First-principles data

Hg4SSeTe2 in I-42m by PBEsol → lowest optical-branch frequency at the BZ center (negative for an imaginary mode) 17.72 cm-1
La3LuO6 in P3m1, under uniaxial strain of +1.2% in the [0001] direction by DSH+SOC → calculated Eg (direct) 6.612 eV
Zn3SeTe2 in Imm2 by LDA → directional harmonic mean hole mass ⟨1/mh*⟩⁻¹ 0.168 m₀
VCdI4 in C2/m by HSE06+D3(BJ) → E_f -1.18 eV/atom
Mg6NiPtPd4 in I4/mmm by MACE-MPA-0 (machine-learned potential) (remark: doubtful: it relaxed to a cell whose proportions differ from the given one's by over 8%) → G_VRH 33.98 GPa, Young's modulus (Voigt–Reuss–Hill average) 90.85 GPa, ω_max(Γ) of the simulation cell 283.5 cm-1, mixing energy relative to Mg3PtPd2 and Mg3NiPd2 in the P4/mmm structure -8.157 meV atom⁻¹, Poisson's ratio (Voigt–Reuss–Hill average) 0.337, polycrystalline longitudinal sound velocity 4.361 km s⁻¹
AgPtCu in P4/nmm, fixed CoPtCu cell by optB88-vdW → density of states within about 0.2 eV of the Fermi energy 0.339 states/eV per atom
Ni2AgIn3 in Cmmm by PBEsol → bulk modulus B0 103 GPa
Zr3Bi2 in R-3m by PBEsol → C33 126.5 GPa, C44 33.62 GPa, Poisson's ratio (Voigt–Reuss–Hill average) 0.409, polycrystalline longitudinal sound velocity 3.308 km s⁻¹, polycrystalline transverse sound velocity 1.299 km s⁻¹, θD^el 150.1 K
Sc4TiVNi6 in C2/m by PBEsol (remark: without LO-TO splitting) → highest optical phonon frequency at Γ 280 cm-1
BaAu2Te2 in I4/mmm by r2SCAN → directional harmonic mean hole mass ⟨1/mh*⟩⁻¹ 0.523 m₀
Ba2PbSrO4 in Cmmm by PBEsol → average electron effective mass 0.57 m₀
SrCaHf2O6 in Imm2 by HSE03+SOC → volume per atom 13.3 Å3/atom